{"formula": "bixbyite In2O3", "sg": "Ia-3", "case": "F on O's site next to Mg on In's site, charge +1, spin 1/2, on the In site with 6 O at a mean 2.18 Å, about C1 symmetry, nucleus: In with 6 O at 2.13 to 2.30 Å, 4.83 Å from the atom with the most spin", "xc": "HSE06", "remark": "the isotropic part lacks core polarization", "smallest-magnitude principal value of the ¹¹⁵In hyperfine tensor [MHz]": -38.9, "A(¹¹⁵In) principal value (second largest in magnitude) [MHz]": -42.4, "largest-magnitude principal value of the ¹¹⁵In hyperfine tensor [MHz]": -42.7}